Simulation summary

r2SCAN with semicore states gives a Ga atom (bonded to 5 O at 1.87 to 2.12 Å) in non-crystalline In–Ga–Zn oxide with [In]:[Ga]:[Zn] = 3:2:1 (pristine structure from quench run 1) (remark: such values missed their lab check; a learned potential made the glass) a gallium-71 quadrupolar coupling C_Q of -15.7 MHz.
r²SCAN predicts that a substitutional nitrogen impurity (N_O) in amorphous Ga₂O₃ (at the oxygen site whose three bonds to gallium measured 1.82, 1.87 and 2.16 Å before defect formation) (remark: a learned potential made the glass; not checked against measurements, and a related check on crystals missed; the RPA puts such levels lower in energy; one site in one model) has a transition level (+1/-1) below Ec of 1.47 eV.
PBEsol on r2SCAN+rVV10 geometries gives a free-standing (101) slab of tetragonal (P42/nmc) ZrO₂ with 4 cation layers (indices in the a, b, c = 3.6, 3.6, 5.2 Å setting, adsorbate-free) (remark: not checked against measurements) an E_surf (mean of both faces) of 1.2 J/m2, an excess energy over the monoclinic bulk crystal (space group P21/c) of 500.3 meV per cation, an energy of the parent bulk crystal relative to the bulk monoclinic (P21/c) phase of 78.7 meV per cation and an absolute vacuum-level difference between the two surfaces of 0.00 eV.
RPBE//r2SCAN+rVV10 predicts that a full inhibitor layer of (dimethylamino)trimethylsilane (bound by SiMe3(NMe2) + H* → SiC3H9* + C2H7N) on amorphous RuO₂ film on Ru(0001) bearing 3.8 OH/nm² (model of the native oxide on Ru) (supercell area 1.57 nm², surface density 2.5 molecules per nm²) (remark: r2SCAN+rVV10 missed its lab check on layers' densities and losses; its electronic state is in doubt; one patch of a glass that a learned potential made) has a mean ΔE_rxn per molecule of -0.06 eV and a reaction energy of putting back the most weakly held molecule of 0.23 eV.
rev-vdW-DF2 gives the band of the bend of NH bonded to two Si (mixed with the antisymmetric Si-N stretch of NH bonded to two Si; the higher in wavenumber of 2 such; 9 modes per cell) on β-Si₃N₄(0001) functionalized with NH₂ at 6.0/nm² and NH at 6.0/nm² (1.5 nm² supercell) (remark: such values missed their lab check in r2SCAN+rVV10) a mean harmonic wavenumber weighted by IR intensity of 1188 cm^-1.
GGA-PBEsol gives polar orthorhombic (Pca21) HfO₂ with La on 12.5% of the cation sites and Nb on 12.5% of the cation sites (stress-free, single Hf₂₄La₄Nb₄O₆₄ special quasirandom structure, collective polarization reversal through the Pbcm intermediate with oxygen crossing the cation planes) (remark: not checked against measurements) a switching barrier Eb of 121.6 meV per formula unit, an energy of the polarization-reversed state with respect to the starting state, for a fixed dopant arrangement of 3.7 meV per formula unit and a Ps = ΔP/2 along the c axis of 69.8 μC/cm2.
ωB97M-V//ωB97X-D3(BJ) predicts that the electron-attachment-induced fragmentation of vapor-phase WFCl₃ into WCl₃⁻ and neutral F (remark: not checked against measurements) has a thermochemical threshold Eth(0 K) of 3.23 eV.
RPBE + defect scattering theory gives a Pᵢ center in WSi₂ (I4/mmm) (remark: not checked against measurements; only the initial slope, as a whole at.% may add far less; may not be converged with the cell's size; a host atom left its site as it relaxed) an average residual resistivity per at.% over crystal directions, dilute limit of 74.3 μΩ cm per at.%.
r2SCAN+rVV10//rev-vdW-DF2 gives the reaction cyclo[CH(Si)CHCHCHCH]* → (Cp)* + Si* on Si-terminated C54-TiSi2(111) (remark: not checked against measurements; the surface itself rearranges) a reaction energy with each species adsorbed separately of -0.22 eV.
ωB97M-V/C-PCM//B3LYP-D4 gives water attack on cluster-modeled AlSb (Al(OH)₂(H₂O)-SbH₂) with Al-Sb bond rupture in aqueous solution (hydrolyzed in pure water, 3 more waters included explicitly) (remark: this method missed its lab check; the metal has fewer neighbors than in many solids, so may react far more easily than its film; the metal may hold too few waters; ωB97M-V's barriers on metals are below measured ones) a Gibbs free energy barrier at 25 °C (largest rise from the reactants or any preceding minimum) of 26.5 kJ mol⁻¹ and a log₁₀(k_TST/s⁻¹) per bond (pure H₂O, 25 °C) of 8.1.
DFT-LDA predicts that wurtzite Ga0.75Sc0.25N with Y on 2.08% of the cation sites (stress-free, one quasi-random Ga35Sc12YN48 cell) (remark: not checked against measurements) has a longitudinal sound velocity v33^D of 7.16 km s⁻¹.
binary-encounter-Bethe (BEB) theory on Hartree-Fock orbitals with an ωB97M-V threshold gives gaseous MnO2Cl (name: chlorodioxomanganese) (remark: not checked against measurements; its ionization threshold is unsure; Hartree-Fock's electronic state may differ from DFT's; a ground state's spin is unsure) a total electron-impact ionization cross section Q_ion(100 eV) of 7.86 Å², a total electron-impact ionization cross section Q_ion(200 eV) of 6.76 Å², a total electron-impact ionization cross section Q_ion(500 eV) of 4.29 Å² and a total electron-impact ionization cross section Q_ion(1000 eV) of 2.69 Å².